First-principles data

DFT-r2SCAN gives In4MgSn (space group C2/c, No. 15) an interband part of Im ε(ω) at a photon energy of 3 eV of 5.8 and an interband part of Im ε(ω) at a photon energy of 5 eV of 1.3.